Task: estimate the r2SCAN + Boltzmann transport with a constant relaxation time result for MnP-type molybdenum monoarsenide (geometry optimized at the r²SCAN level, axis convention b < a < c) (remark: this method missed its lab check on Hall coefficients for a constant mean free path).
Answer: ordinary weak-field Hall coefficient at 295 K (negative if electron-like) (field along a) -2.17 ×10⁻¹⁰ m³/C, ordinary weak-field Hall coefficient at 295 K (negative if electron-like) (field along b) -4.74 ×10⁻¹⁰ m³/C, ordinary weak-field Hall coefficient at 295 K (negative if electron-like) (field along c) 3.01 ×10⁻¹⁰ m³/C and ordinary weak-field Hall coefficient at 295 K (negative if electron-like) (averaged over directions) -1.30 ×10⁻¹⁰ m³/C

Task: estimate the PBE0-D3(BJ)//ωB97X-D3(BJ) result for gaseous B(allyl)Me2 (name: (allyl)dimethylborane) (remark: not checked against measurements; the ion is at best metastable).
Answer: adiabatic electron affinity -0.52 eV and anion vertical detachment energy 1.37 eV

Task: estimate the r2SCAN on r2SCAN+rVV10 geometries result for a surface Si atom (bonded to 4 Ti and Si, and to Al of the adsorbate; level with the adsorbate-free surface's top heavy atom) beside intact adsorbed AlEt3 on clean C54-TiSi₂(001) (adsorbate coverage of 0.64 per nm²) (remark: the thin slab distorts; the surface is metastable, as it has a lower form).
Answer: Bader charge of Si (ground state) -0.95 e and Bader charge of Si (with the core hole, counting its charge) -1.33 e

Task: estimate the r2SCAN result for a Ga atom (neighbours O at 1.82, 1.87 and 1.89 Å; H at 1.57 Å; nearest metal Ga at 2.85 Å; 1.57 Å from the defect) at an O vacancy holding one H (charge +1; as H on metal; the missing O was bonded to 2 Ga and 1 Zn; nearest metals Ga at 1.8 Å, Zn at 2.0 Å, Ga at 2.5 Å, Zn at 3.1 Å and Ga at 3.3 Å) in a-Ga-Zn-O (cation ratio Ga:Zn = 2:1) (remark: such values missed their lab check; a learned potential made the glass).
Answer: quadrupole coupling C_Q of ⁷¹Ga 21.2 MHz and field-gradient asymmetry η 0.70

Q: What does scalar-relativistic PBE0 give for the isolated neutral F–Sc diatomic system (lowest state found, referenced to the free atoms) (remark: not checked against measurements)?
A: The interaction energy (0.4 Å apart) is 863.7 eV, the interaction energy (0.45 Å apart) is 640.7 eV, the interaction energy (0.5 Å apart) is 471.5 eV, the interaction energy (0.6 Å apart) is 253.0 eV, the interaction energy (0.7 Å apart) is 139.4 eV and the interaction energy (0.8 Å apart) is 79.85 eV.

Task: estimate the CCSD(T)//ωB97X-D3(BJ) result for the gas-phase ion-pair formation e⁻ + Si(OH)3(OEt) → Si(OH)3⁻ + OEt⁺ (rearranged) + e⁻ (remark: not checked against measurements).
Answer: thermochemical threshold energy at 0 K 10.36 eV

Q: What does r2SCAN+rVV10 give for a surface Ru atom (bonded to H, 6 Al and 4 Ru, and to Si of the adsorbate; 0.1 Å above the adsorbate-free surface's top heavy atom; one of 2 alike) beside reacted SiH3(NiPr2) (split into C6H15NSi (on Al and Ru) and 2 × H (on Ru)) on bare RuAl(110) surface (adsorbate coverage of 1.00 per nm²) (remark: other products may be lower)?
A: The bond length Ru-H is 1.77 Å, the shortest bond length Ru-Al is 2.58 Å, the longest bond length Ru-Al is 2.67 Å, the shortest bond length Ru-Ru is 2.88 Å, the longest bond length Ru-Ru is 3.04 Å and the bond length Ru-Si (to the adsorbate) is 2.36 Å.

Q: What does HSE06 on r2SCAN+rVV10 geometries give for 2H-WS2 (P63/mmc) with As on 1.56% of the S sites (5.7×10²⁰ cm⁻³) (bulk layered crystal, periodic array of neutral dopants, at the undoped r2SCAN+rVV10 lattice, no spin-orbit coupling) (remark: not checked against measurements)?
A: The Fermi level below the valence band edge (undoped host with as many holes in jellium) is 0.395 eV.

Task: estimate the RPBE on rescaled r2SCAN geometries result for a freestanding 0.75-nm-diameter nanowire oriented along the [100] direction of cubic copper (Cu) in Fm3̄m (14-atom repeat unit, axial transport at 300 K) (remark: not checked against measurements).
Answer: ballistic conductance 6.89 G₀, ballistic conductance per cross-sectional area 1.13 ×10¹⁵ S/m², ratio to the bulk's ballistic conductance per area 1.08 and ratio to the bulk's conductivity (at the same constant relaxation time) 0.868

Q: What does optB88-vdW//rev-vdW-DF2 give for the reaction CH3N(CH2)NH2* → CH3N(CH)NH2* + H* on W(110) (remark: the same calculation in rev-vdW-DF2 missed its lab check)?
A: The activation barrier from the adsorbed reactant is 0.52 eV.

Task: estimate the B2GP-PLYP-D3(BJ)//ωB97X-D3(BJ) result for dissociative electron ionisation of an isolated CoCl(CO) molecule into CoCl⁺, neutral CO and 2 outgoing electrons (remark: not checked against measurements).
Answer: thermochemical threshold energy at 0 K 10.92 eV

Q: What does LC-ωPBE-D3(BJ)/SMD//B3LYP-D4 with no outer waters give for the aqueous conversion of [Ge(C3H4O3)(OH)2(H2O)] (trigonal bipyramidal, singlet, ligand bound by 1 alcohol O and 1 carboxyl O) to [Ge(C3H4O3)(OH)2] (tetrahedral, singlet, ligand bound by 1 alcohol O and 1 carboxyl O) (balanced by liquid water; ligand, in any protonation state: L-lactate) (remark: not checked against measurements)?
A: The standard Gibbs energy change at 25 °C is 6.6 kJ/mol.

Q: What does HSE06 on r2SCAN geometries give for a Zn atom (neighbours O at 1.90, 1.94 and 1.99 Å; nearest metal Zn at 2.91 Å; 1.95 Å from the defect) at an O vacancy holding one H (charge 0; as H on metal; the missing O was bonded to 2 In, 1 Ga and 1 Zn; nearest metals In at 1.7 Å, Zn at 1.9 Å, Ga at 2.5 Å, In at 2.7 Å and Zn at 3.9 Å) in amorphous phase of In-Ga-Zn-O with 1:2:1 cation stoichiometry (remark: a learned potential made the glass; this form is never the stable one in HSE06)?
A: The net s spin on the atom (in its PAW sphere) is 0.040 electrons, the net p spin on the atom (in its PAW sphere) is 0.044 electrons and the net d spin on the atom (in its PAW sphere) is 0.007 electrons.

Q: What does PBEsol + Landauer transport give for interstitial F at the Σ3 (112)[1-10] symmetric tilt grain boundary in CsCl-type NiAl (2.49 solute atoms per nm²) (remark: the same calculation in r2SCAN missed its lab check on pure metals' clean boundaries; the solute changed the boundary's structure; may not be converged)?
A: The specific resistance added to the clean boundary's is 0.138 fΩ m², the specific resistance is 0.419 fΩ m², the mean electron reflection probability is 30.5 % and the Landauer conductance per area is 0.7292 ×10¹⁵ S/m².

Q: What does transition-state theory with Eckart tunneling on ωB97M-V//ωB97X-D3(BJ) give for the gas-phase protolysis AlH(CH3)2 + CH3OH → AlH(CH3O)(CH3) + CH4 (remark: this method missed its lab check on rates; overstated, as the saddle lies below the reactants)?
A: The log10 of the rate constant in cm³ molecule⁻¹ s⁻¹ (100 °C, high-pressure limit) is -12.1, the log10 of the rate constant in cm³ molecule⁻¹ s⁻¹ (200 °C, high-pressure limit) is -12.5, the log10 of the rate constant in cm³ molecule⁻¹ s⁻¹ (300 °C, high-pressure limit) is -12.8 and the log10 of the rate constant in cm³ molecule⁻¹ s⁻¹ (400 °C, high-pressure limit) is -12.9.

Q: What does r2SCAN+rVV10 give for Sc-substituted polar orthorhombic ZrO₂ with Sc on 6.25% of cation sites and 1.56% of the O sites vacant to compensate it ((001) film, biaxial strain ε = -3%, one quasi-random cation arrangement in a Zr₃₀Sc₂O₆₃ cell) (remark: not checked against measurements)?
A: The lattice constant a is 5.102 Å, the lattice constant b is 4.908 Å and the lattice constant c is 5.200 Å.

Task: estimate the ωB97M-V//ωB97X-D3(BJ) result for the gas-phase dissociative electron attachment e⁻ + Ge(NHMe)(NEtMe) → Ge(NHMe)⁻ + NEtMe (remark: not checked against measurements; a ground state's spin is unsure).
Answer: thermochemical threshold energy at 0 K 2.82 eV

Q: What does r2SCAN+rVV10 give for the reaction MoCl5 → MoCl4* + Cl* at a full inhibitor layer of butanethiol (bound by BuSH + OH* → C4H9S* + H2O; 3.0 per nm²), less one molecule per cell, on hydroxylated m-ZrO₂(1̄11) with 4.5 bridging OH/nm² (in-plane cell area 1.33 nm²) (remark: not checked against measurements; from a constrained structure, not a true saddle; the true top may be higher)?
A: The transition-state energy (relative to the separated reactants) is -1.23 eV, the activation barrier (from the adsorbed state) is 1.06 eV and the shift of the transition-state energy by the inhibitor (inhibited less uninhibited surface, each at its best site) is 1.71 eV.

Task: estimate the HSE06 result for In vacancy with added H near the amorphous HfO₂/amorphous In₃GaZn₂O₈ interface (3.2 Å from interface 1 on the amorphous In₃GaZn₂O₈ side) (remark: one site in one model; this method missed its lab check).
Answer: isotropic O-17 hyperfine coupling of the atom with the most spin (charge state +2) -40.6 MHz

Task: estimate the HSE06 on r2SCAN geometries result for a Zn atom (bonded to 4 O; 3.21 Å from the defect) at interstitial H (charge -1; as H on metal; nearest metals Zn at 1.6 Å, Zn at 1.7 Å, Zn at 3.2 Å, Zn at 3.2 Å and Zn at 3.2 Å) in amorphous Ga-Zn oxide (Ga:Zn = 1:5) (remark: such values missed their lab check; a learned potential made the glass; usually not the lowest form at this charge).
Answer: quadrupole coupling C_Q of ⁶⁷Zn 19.8 MHz

Task: estimate the LDA on r2SCAN+rVV10 geometries result for the short-circuited Mo(110)/Pca2_1-Hf₀.₅Zr₀.₅O₂(001)/Mo(110) heterostructure (8 cation planes thick, ordered alloy, bcc Mo strained to fit the film, abrupt single-domain model, polarization counted from cubic fluorite, with 1/6 O removed for each outermost cation at its top interface, polarized away from the top interface) (remark: not checked against measurements).
Answer: out-of-plane electric field in the film (negative if it opposes the polarization) -1.4 MV/cm

Q: What does r2SCAN+rVV10 give for the reaction SiCl2(g) + H* → SiHCl2* (insertion in a surface bond) at a surface Si atom at a step's edge on hydrogen-terminated 4H-SiC (0001̄) with bilayer-height steps (in-plane supercell area 2.62 nm²) (remark: not checked against measurements)?
A: The adsorption energy before reaction (negative if bound) is -0.76 eV and the reaction energy (from the separated reactants to the product) is -1.71 eV.

Q: What does optB88-vdW//r2SCAN+rVV10 give for the reaction Ru(tmm)(CO)3 → Ru(tmm)(CO)2* + CO (Ru(tmm)(CO)3 = tricarbonyl(trimethylenemethane)ruthenium) on F-terminated TiN(111) (a full F monolayer on the sites of the next N layer) (in-plane cell area 0.93 nm²) (remark: r2SCAN+rVV10 missed its lab check on barriers; a higher saddle may lie on the way)?
A: The activation barrier (from the adsorbed state) is 1.77 eV and the transition-state energy (relative to the separated reactants) is 1.26 eV.

Task: estimate the scalar-relativistic r2SCAN result for the isolated neutral Cs–Tl diatomic system (lowest state found, referenced to the free atoms) (remark: not checked against measurements; lacks spin-orbit coupling, which matters here).
Answer: interaction energy (1.2 Å apart) 163.5 eV, interaction energy (1.3 Å apart) 110.2 eV, interaction energy (1.4 Å apart) 75.61 eV, interaction energy (1.5 Å apart) 52.58 eV, interaction energy (1.6 Å apart) 36.92 eV and interaction energy (1.8 Å apart) 18.53 eV

Task: estimate the LC-ωPBE-D3(BJ)/SMD//B3LYP-D4 result for the attack of HF₂⁻ in water that breaks the Si-Si bond (SiH₂-SiH₂) of cyclic SiH₂(SiH₂)₄ (an a-Si cluster model) (3 additional explicit water molecules, 1 M etchant, associative mechanism) (remark: this method missed its lab check; rough, as its top isn't a saddle).
Answer: Gibbs energy barrier at 25 °C (largest rise from the reactants or any minimum reached first) 105.0 kJ/mol and log10 of the Eyring rate per bond in s⁻¹ (25 °C, 1 mol/L of etchant) -5.6

Task: estimate the harmonic transition-state theory on RPBE//rev-vdW-DF2 result for the reaction of adsorbed hfac with adsorbed CH₃CH₂OH to give adsorbed Hhfac and adsorbed CH₃CH₂O on Rh(111) (Hhfac: hexafluoroacetylacetone (enol), hfac: hexafluoroacetylacetonate).
Answer: log10 of the backward rate constant in s⁻¹ (300 °C, per site at unit coverages) 10.2

Q: What does r2SCAN give for Mo at the (112̄2)[11̄00] symmetric tilt grain boundary in hcp Ru (substitutional at Ru site, 1.06 solute atoms/nm²)?
A: The shortest Mo-Ru distance is 2.66 Å, the Bader charge of the Mo solute is 0.84 e and the expansion normal to the boundary, relative to the clean one is 0.01 Å.

Task: estimate the LAK on r2SCAN geometries result for a Ga atom (bonded to 4 O at 1.81 to 1.92 Å) (the lower in coupling of 2 such) in amorphous In-Ga-Zn oxide (In:Ga:Zn = 4:2:3) (defect-free, quenched sample 4) (remark: such values missed their lab check; a learned potential made the glass).
Answer: quadrupole coupling C_Q of ⁷¹Ga 18.7 MHz

Task: estimate the scalar-relativistic r2SCAN result for the isolated neutral Cl–Ru diatomic system (lowest-energy state found, separate α and β spatial orbitals).
Answer: net number of unpaired spins (1.4 Å apart) 3, net number of unpaired spins (1.5 Å apart) 3, net number of unpaired spins (1.6 Å apart) 3, net number of unpaired spins (1.8 Å apart) 3 and net number of unpaired spins (2 Å apart) 3

Q: What does RPBE + dilute-defect thermodynamics give for Os2Al3 in I4/mmm (0.2 at.% excess Al) (remark: the same calculation in r2SCAN missed its lab check on diffusion in compounds; a lower path may exist; uses lower magnetic states in which it wasn't relaxed)?
A: The effective activation energy at 300 °C of diffusion by the Al antisite-vacancy pair, formation plus migration (along c) is 3.25 eV, the effective activation energy at 300 °C of diffusion by the Os antisite-vacancy pair, formation plus migration (along c) is 7.36 eV, the effective activation energy at 300 °C of diffusion by the divacancy, formation plus migration (along c) is 6.31 eV, the effective activation energy at 300 °C of diffusion by the Al interstitial, formation plus migration (along c) is 6.16 eV and the effective activation energy at 300 °C of diffusion by the Os interstitial, formation plus migration (along c) is 7.81 eV.

Task: estimate the r2SCAN result for interstitial O₂ in a-InGaZnO with In:Ga:Zn = 3:2:1 (charge -2, as a peroxide ion, with O bonded to Ga at 1.91 Å, and O bonded to Ga at 1.87 Å, In at 2.09 Å) (remark: a learned potential made the glass).
Answer: O-O bond length 1.474 Å, highest harmonic wavenumber of the defect's atoms, with the host held 885 cm-1 and mean Bader charge of that O -0.72 e

Task: estimate the LDA result for monolayer Ga₂Se₃ in the α-In₂Se₃ structure (in a form that is polar, but stacked as AbBaC, on its own relaxed lattice) (remark: not checked against measurements; the gap closes away from the polar form, so it's sensitive to the k-mesh).
Answer: energy relative to the polar form 12.80 meV per 5-atom cell